Task: estimate the DFT-r2SCAN result for Ti6Ni16Si7 (space group Fm-3m).
Answer: atomic volume 11.8 Å³ per atom

Q: What does DFT-HSE06 give for Hf3ZrO8 (space group P-1, No. 2)?
A: The atomic volume is 11.6 Å³ per atom.